First-principles data

Nb<sub>4</sub>Ir<sub>4</sub>Ga<sub>2</sub>BiSb [I-4, No. 82] was studied in vdW-DF-cx (remark: doubtful: it includes the strain energy of another functional's geometry), where its energy of mixing from Nb2Ir2GaBi and Nb2Ir2GaSb in the I-42d structure equals 1.768 meV/atom.